DFT results

r²SCAN gives Mg4PtCu (space group I422) a Cu quadrupolar coupling magnitude of 40.9 MHz and a highest Cu NQR frequency of 20.4 MHz.

r2SCAN+rVV10 predicts that AuInI4 (space group I-4) has an I quadrupolar coupling magnitude of 810 MHz and a highest I NQR frequency of 216 MHz.